- HfMoSi (P31m): vdW-DF density of states within about 0.4 eV of the Fermi level 0.871 states/eV per atom
- tetragonal CaIr4Si2 (P4_2/mnm, No. 136): DFT-HSE06 density of states within about 0.4 eV of the Fermi level 0.366 states/eV per atom